Computed values

LDA gives a rutile cell of 8 TiO$_{2}$ formula units with 2 Ti replaced with Y and 1 O atom removed (Imm2 configuration, lowest in energy of those found, (110) film with biaxial strain η = 0%, axes in the ideal rutile setting, b ≥ a) (remark: not checked against measurements; for one orientation of the dopants) a lattice constant a of 4.704 Å, a lattice constant b of 4.704 Å, a lattice constant c of 3.105 Å, a volume per formula unit of 34.18 Å³ and a largest deviation of a cell angle from 90° of 5.9 degrees.
r2SCAN gives an In atom (bonded to 6 O; 2.94 Å from the defect) at an O vacancy holding two H (charge 0; as two H on metals; the missing O was bonded to 3 In and 1 Zn; nearest metals Zn at 1.9 Å, In at 2.2 Å, In at 2.2 Å, In at 2.3 Å and Zn at 3.0 Å) in amorphous InGaZnO4 (remark: not checked against measurements; a learned potential made the glass; with the core hole its sign may differ) an initial-state In 1s binding-energy shift (relative to its element's mean in the defect-free film) of 0.01 eV and an initial-state In 1s binding-energy shift (relative to the same atom without the defect) of 0.05 eV.
r2SCAN+rVV10 predicts that the reaction OH(surface) + 1/2 F2(g) → F(surface) + 1/2 O2(g) + 1/2 H2(g) on OH-terminated β-Ga$_{2}$O$_{3}$(010) (5.8 terminal and 5.8 bridging groups per nm²) after exchange of 5.8 OH groups per nm² for fluorine (1.37 nm^2 surface supercell) (remark: not checked against measurements) has a mean reaction energy (from zero up to this coverage) of -0.63 eV.
HSE06 gives interstitial H in amorphous In-Zn oxide (In:Zn = 1:5) (150-atom sample no. 4, Fermi level at the conduction band minimum, against ½H2) (remark: a learned potential made the glass; the activation energy is too high, to judge by measurements) a lowest formation energy plus long-range migration barrier (charge +1) of -0.01 eV.
ωB97M-V/C-PCM//B3LYP-D4 predicts that the aqueous B(OH)$_{2}$-NHSiH$_{3}$ + HF$_{2}$⁻ reaction (B–N cleavage, SiBN cluster model) (associative pathway, 3 additional explicit waters, etchant concentration 1 mol/L) (remark: this method missed its lab check) has a Gibbs energy barrier at 25 °C (largest rise from the reactants or any minimum reached first) of 71.4 kJ/mol and a log10 of the Eyring rate per bond in s⁻¹ (25 °C, 1 mol/L of etchant) of 0.3.
a collision-limit estimate on r2SCAN-D4//PBE0-D3(BJ) with Lindemann falloff predicts that the gas-phase reaction Al(CH3)I2 → Al(CH3)I + I (remark: not checked against measurements) has a log10 of an upper bound on the rate constant in s⁻¹ (300 °C, in 100 Pa of N2) of -13.1.
rev-vdW-DF2 predicts that the band of the umbrella of CH3 bonded to C (one mode per cell) at the reacting site after the step Si-H* + Si(nPr)Cl3 → Si-Si(nPr)Cl2* + HCl on Si(100)-(2×1)-H phase with all dimers doubly occupied as H–Si–Si–H (supercell cross-section 1.2 nm²) (remark: the product may have lower forms) has a harmonic wavenumber of 1358 cm-1.
HSE06 gives Se-site O in free-standing 1T-SnSe$_{2}$ single layer a most stable charge with Fermi level in mid gap of 0.00 e and an only stable charge of 0.00 e.
r2SCAN predicts that the complex formed by a substitutional magnesium impurity at the hafnium site and a substitutional nitrogen impurity at the oxygen site in monoclinic HfO$_{2}$ (charge-state-specific ground-state geometry) (remark: the supercell may bias an open shell's anisotropy; not checked against measurements) has a slope of the formation energy with tensile biaxial strain in the (001) plane (charge +2, Fermi level at the valence band top) of -110 meV/% and a slope of the formation energy with tensile strain under uniaxial stress along [100] (charge +2, Fermi level at the valence band top) of -15 meV/%.
transition-state theory on rev-vdW-DF2//r2SCAN+rVV10 gives the reaction O-H* + Ru(PhEt)(Et-chd) → O-Ru(PhEt)(Et-chd·H)* (Ru(PhEt)(Et-chd) = (1-ethyl-1,4-cyclohexadiene)(ethylbenzene)ruthenium) on Cu$_{2}$O(100) model of the Cu native oxide, with 5.6 bridging OH sites per nm² (cell footprint 1.43 nm², gas pressure set to 10 Pa) (remark: this method missed its lab check on sticking probabilities; a lower path may exist; crowded by its periodic images; the product can fall back, so it assumes a further step that takes 1 s) a log10 of the net rate per site in s⁻¹, ignoring competing reactions (150 °C) of -15.6, a log10 of the net rate per site in s⁻¹, ignoring competing reactions (250 °C) of -15.7, a log10 of the net rate per site in s⁻¹, ignoring competing reactions (350 °C) of -15.7 and a log10 of the net rate per site in s⁻¹, ignoring competing reactions (450 °C) of -15.7.
r2SCAN+rVV10 on r2SCAN geometries gives a single interstitial Ga atom in a-In$_{2}$O$_{3}$ (E$_{F}$ − E$_{VBM}$ = E$_{g}$/2) (remark: not checked against measurements; a learned potential made the glass) a most stable charge state of 3 e.
B2GP-PLYP-D3(BJ)//ωB97X-D3(BJ) gives the gas-phase ion-pair formation e⁻ + ZnEt → Zn⁺ + C2H5⁻ + e⁻ (remark: not checked against measurements) a thermochemical threshold energy at 0 K of 10.05 eV.
HISS predicts that the oxygen vacancy in hexagonal La$_{2}$O$_{3}$ (O site, CN = 6 (La), d$_{avg}$ = 2.73 Å, M = 0 μB (q = 0), 1 μB (q = -1)) (remark: one charge is never the lowest (negative U); such values missed their lab check) has a vertical photoionization energy (electron release from charge -1) of 1.21 eV.
scalar-relativistic LDA gives an isolated pair of neutral Ar and Ba atoms (lowest electronic state found, head-on collision, by centre-of-mass energy) (remark: not checked against measurements) a distance of closest approach (at 1 eV) of 2.454 Å, a distance of closest approach (at 3 eV) of 2.174 Å, a distance of closest approach (at 10 eV) of 1.841 Å, a distance of closest approach (at 30 eV) of 1.519 Å, a distance of closest approach (at 100 eV) of 1.168 Å and a distance of closest approach (at 300 eV) of 0.867 Å.
LAK on r2SCAN geometries gives an O atom (bonded to 3 In; 2.97 Å from the defect) at an O vacancy holding two H (charge 0; as two H on metals; the missing O was bonded to 3 In and 1 Zn; nearest metals In at 1.9 Å, In at 2.5 Å, In at 2.5 Å, Zn at 2.6 Å and In at 3.6 Å) in In-Ga-Zn oxide (amorphous, 5:1:3 metal atomic ratio) (remark: such values missed their lab check; a learned potential made the glass) a quadrupole coupling C_Q of ¹⁷O of 4.28 MHz.
rev-vdW-DF2 predicts that the reaction Ti(N(CH3)2)2(NH2)Cl2* → Ti(N(CH3)2)2Cl2* + NH2* on N/Ti-terminated TiN(100) (remark: this method missed its lab check) has an activation barrier from the adsorbed reactant of 1.14 eV.